First-principles data

4H-silicon carbide in P6$_3$mc, hexagonal, F-N pair (F$_\text{C}$–N$_\text{i}$), 4H polytype, charge +1, spin 1/2, on the hexagonal site of C, about Cs symmetry, nucleus: Si with 4 C at 1.88 to 1.90 Å, 3.02 Å from the atom with the most spin, mean of 2 alike / DFT-HSE06 (remark: a lower, rearranged state exists) / site spin magnetisation (Voronoi-cell integration) 0.000 electrons
silicon, Fe interstitial defect, charge +1, spin 3/2, about C3v symmetry, nucleus: Si with 4 Si at 2.35 to 2.39 Å and 1 Fe at 2.78 Å, 2.78 Å from the atom with the most spin, mean of 3 alike / DFT-HSE06 / site spin magnetisation (Voronoi-cell integration) -0.018 electrons / s-orbital spin population in the atom's PAW sphere 0.001 electrons / site-projected net spin of p character (PAW sphere) -0.010 electrons / atomic d spin population ρ$_d$ (PAW sphere) 0.002 electrons
α-quartz silica in P3$_2$21, trigonal, Cu atom occupying a Si lattice site, charge -2, spin 1/2, about C2 symmetry, nucleus: Si with 4 O at 1.55 to 1.65 Å, 3.12 Å from the atom with the most spin, mean of 2 alike / PBEsol on HSE06 geometries / site spin magnetisation (Voronoi-cell integration) 0.005 electrons
beta-Si3N4 in P63/m, C on Si's site next to O on N's site, charge 0, spin 1/2, on the N site with 3 Si at a mean 1.73 Å, about Cs symmetry, nucleus: Si with 4 N at 1.73 to 1.74 Å, 4.68 Å from the atom with the most spin, mean of 2 alike / r2SCAN on HSE06 geometries / site spin magnetisation (Voronoi-cell integration) 0.002 electrons
orthorhombic disilicon dinitride oxide in Cmc2$_1$, orthorhombic, C atom occupying a N lattice site, charge 0, spin 1/2, about C1 symmetry, nucleus: Si with 1 O at 1.62 Å and 3 N at 1.72 to 1.73 Å, 4.44 Å from the atom with the most spin / DFT-HSE06 / site spin magnetisation (Voronoi-cell integration) 0.003 electrons / s-orbital spin population in the atom's PAW sphere 0.001 electrons / site-projected net spin of p character (PAW sphere) 0.002 electrons / atomic d spin population ρ$_d$ (PAW sphere) 0.001 electrons
baddeleyite-type hafnium oxide, Na atom occupying a Hf lattice site, charge -2, spin 1/2, about C1 symmetry, nucleus: Hf with 7 O at 1.94 to 2.28 Å, 2.1 Å from the atom with the most spin / DD-PBE0 on HSE06 geometries (remark: this charge is never the stable one) / site spin magnetisation (Voronoi-cell integration) -0.011 electrons
zinc-blende SiGe, germanium–silicon divacancy (V$_\text{Ge}$–V$_\text{Si}$), an ordered alloy, charge -1, spin 1/2, about C1 symmetry, nucleus: Si with 3 Ge at 2.47 to 2.61 Å and 2 Si at 2.78 to 2.82 Å, 4.41 Å from the atom with the most spin / PBEsol on HSE06 geometries (remark: the ground state is unsure; sensitive to the k-mesh) / site spin magnetisation (Voronoi-cell integration) 0.041 electrons